Calculated properties

Q: What does r2SCAN meta-GGA give for Sc2Si3 [Fdd2]?
A: The magnetization M is 0.00 μB/atom.

Q: What does r2SCAN meta-GGA give for ZrSn3O8 [Pmmm]?
A: The magnetization M is 0.00 μB/atom.